According to r2SCAN meta-GGA, a Zn atom (bonded to 3 O; 2.41 Å from the defect) at an O vacancy (charge +2; the missing O was bonded to 4 Zn; nearest metals Zn at 1.9 Å, Zn at 2.1 Å, Zn at 2.4 Å, Zn at 3.0 Å and Zn at 3.3 Å) in amorphous GaZnO_x (Ga/Zn = 1/2) (remark: such values missed their lab check; a learned potential made the glass; the sign means little, as η is near 1) has a quadrupole coupling C_Q of ⁶⁷Zn of 45.6 MHz and a field-gradient asymmetry η of 0.93.

At the r2SCAN meta-GGA level, a Zn atom (bonded to 4 O at 1.89 to 2.07 Å) in amorphous GaZnO_x (Ga/Zn = 1/1) (sample 7, generated by quenching, no defect introduced) (remark: such values missed their lab check; a learned potential made the glass) shows a quadrupole coupling C_Q of ⁶⁷Zn of 23.7 MHz and a field-gradient asymmetry η of 0.73.